Calculated properties

compound, symmetry, functional, result
C14H14N4S4, C2/c, r2SCAN+rVV10, ⟨V_Bader⟩(C) 9.9 Å^3; ⟨V_Bader⟩(H) 6.1 Å^3; ⟨V_Bader⟩(N) 14.8 Å^3; ⟨V_Bader⟩(S) 25.6 Å^3
Sr3Sn2N2, P21/m, r2SCAN+rVV10, λ_dip (reflectance) 510 nm; minimum reflectance of the dip 29 %
Ba-Ni-Al compound BaNi2Al, Pmmn, r2SCAN, modulus of the nickel nuclear quadrupole coupling e²Qq/h 17.6 MHz; highest nuclear quadrupole resonance frequency of nickel 9.16 MHz; aluminum electric field gradient (V_zz) 3.79 ×10²¹ V/m²; EFG asymmetry parameter η at the Al site 0.16; modulus of the aluminum nuclear quadrupole coupling e²Qq/h 13.4 MHz; highest nuclear quadrupole resonance frequency of aluminum 4.01 MHz
Ti-Mn-Ga compound Ti2Mn4Ga3, C2/m, r2SCAN, d_NN(Mn–Ga) 2.65 Å; d_NN(Ti–Mn) 2.70 Å